Calculated properties

According to r2SCAN+D4, AlAsO3 (R-3) has an energy of formation of -2.33 eV per atom.

At the r²SCAN level, Sr4Bi2O (I4mm) shows an energy of formation of -1.71 eV per atom.

At the r²SCAN level, a (30-31)-oriented surface of D019 Mn3Ge shows a surface energy of 1.31 J/m².

At the derived from AMSET without the carriers' screening of phonons (r2SCAN's bands fitted to HSE06's, with spin-orbit coupling), and from the phonons' Boltzmann equation (r2SCAN+rVV10) level, Cu2ZrSe3 (C2/m) shows a peak figure of merit with electrons at 600 K for the lattice scaled from 300 K of 0.62.